First-principles data

magnesium iodide (MgI$_2$) (R$\bar{3}$m, no. 166), biaxially strained by -1.6% in the (0001) plane by vdW-DF → lowest optical phonon at the zone centre (negative if imaginary) 62.72 cm⁻¹
Al$_5$N$_3$P$_2$ (R$\bar{3}$m, no. 166) by DFT-LDA → density of states within about 0.2 eV of the Fermi level 0.197 states/eV per atom
MgPb (Pmma) by DFT (PBEsol) → lattice constant a 5.338 Å, lattice constant b 3.543 Å, lattice constant c 5.339 Å, density 7.615 g/cm³, mean distance to the nearest neighbour 3.199 Å, shortest distance from Mg to its first shell of neighbours 3.199 Å
AlAu$_2$In$_3$Sb$_6$ (C222, no. 21) by DFT (PBEsol) → density of states within about 0.4 eV of the Fermi level 0.460 states/eV per atom